With DFT (PBEsol), we obtain for Cs₂Na₂OIBr (I4mm, tetragonal) a calculated minimum direct band gap of 1.656 eV. Calculations on La3AlS (Pm-3m) with r2SCAN meta-GGA yield a calculated density of 4.782 g/cm3, a ⟨d_NN⟩ of 2.971 Å, a lattice constant a of 5.487 Å and a S-site bond length averaged over the 6 nearest neighbours of 2.743 Å. Calculations on ZrNiCuAl (F-43m, cubic) with DFT (PBEsol) yield a θ_D from elastic constants of 375.1 K. With HSE06 hybrid DFT, we obtain for AuLaO₂ (P2₁/m, monoclinic) a calculated band gap of 3.76 eV. Calculations on NbTaCN (P31m, trigonal) with SOGGA (remark: doubtful: it includes the strain energy of another functional's geometry) yield a ΔE_f of -0.78 eV per atom. Calculations on Nb₂Ni (P6₃/mmc, hexagonal) with r2SCAN meta-GGA yield a lowest q = 0 optical phonon frequency ν_opt (minus sign if imaginary) of 51.37 cm-1. With PET-OMat-S+D3(BJ) (machine-learned potential), we obtain for Hf₂SnSSe₅ (Cm, monoclinic) (+3% uniaxial strain along [010], other dimensions held) a total energy per atom referenced to zero strain of 7.224 meV per atom and a uniaxial stress (+ tensile, − compressive) of 3.108 GPa. With r2SCAN50, we obtain for PbZn3TeSe2S (Pm) a volume of 25.9 Å³ per atom. With HSE06 hybrid DFT, we obtain for MgGeTeO6 (P312) a m_e* of 0.37 m_0. With r2SCAN+D3(BJ), we obtain for SrO₄Br₂ (Ccce, orthorhombic) a ΔE_f of -0.96 eV per atom. Calculations on Cu₂GeSe₃ (P31m, trigonal) with PET-OMat-S (machine-learned potential) yield a modulus of rigidity (Hill average) of 14.27 GPa, a VRH Young's modulus of 39.59 GPa, a C11 of 78.68 GPa, a C12 of 58.37 GPa, a C13 of 37.54 GPa and a C33 of 100.8 GPa. Calculations on In₂GaAl₂Sb₅ (R3m, rhombohedral) with DFT (PBEsol) yield a C44 of 22.10 GPa, a Poisson's ratio (Hill) of 0.281, an empirical Vickers hardness estimate of 3.737 GPa, an isotropic aggregate V_P of 3.980 km/s, an aggregate shear-wave velocity V_S of 2.197 km/s and a θ_D from elastic constants of 231.6 K. Calculations on Mg2ZnN2 (I4/mmm) (at 8 GPa) with r2SCAN meta-GGA yield a mean κ_lat (T = 300 K) of 28.27 W/(m K), a lattice thermal conductivity perpendicular to the c axis at 300 K of 27.38 W/(m K), a c-axis phonon thermal conductivity κ_ph at T = 300 K of 30.04 W/(m K) and a directionally averaged lattice thermal conductivity at 300 K without isotope scattering of 30.69 W/(m K). With HSE06 hybrid DFT, we obtain for spinel CdIn₂O₄ (Fd-3m, cubic) (+2.4% biaxial strain in the (111) plane, other dimensions held) a calculated minimum direct band gap of 2.360 eV, a total energy per atom referenced to zero strain of 16.08 meV per atom and a mean in-plane stress σ_∥ (positive = tensile) of 7.346 GPa. With r2SCAN meta-GGA, we obtain for Mg2NiPd (Fm-3m) (on the lattice of Mg2NiCu) a ⟨d_NN⟩ of 2.656 Å and a Pd-site bond length averaged over the 8 nearest neighbours of 2.656 Å. Calculations on BeSe (P4₂/mnm, tetragonal) (+2% uniaxial strain along [001], other dimensions held) with GFN1-xTB (tight binding) yield a total energy per atom referenced to zero strain of 4.079 meV per atom and a uniaxial stress (+ tensile, − compressive) of 3.570 GPa.